Calculated properties

Formula; System; Theory; Remark; Result
the aqueous cleavage of the Sb-O bond of Sb(OH)2-OSb(OH)2 (a cluster model of the native oxide of a III-V compound of Sb) by F⁻; 3 further explicit waters, etchant at 1 mol/L, associative path; PBE0-D3(BJ)/SMD//B3LYP-D4; this method missed its lab check; "Gibbs energy barrier at 25 °C (largest rise from the reactants or any minimum reached first) 55.6 kJ/mol; log10 of the Eyring rate per bond in s⁻¹ (25 °C, 1 mol/L of etchant) 3.1"
aqueous complexation reaction [Fe(H2O)6]3+ + C3H10N2 = [Fe(C3H11N2)(OH)(H2O)4]3+ + H2O; ligand, in any protonation state: 1,3-diaminopropane; LC-ωPBE-D3(BJ)/SMD//B3LYP-D4 with no outer waters; "the same calculation in ωB97M-V/SMD missed its lab check; the method's mean absolute error on like measurements is 8.8 log units"; log10 of the binding constant at 25 °C 22.2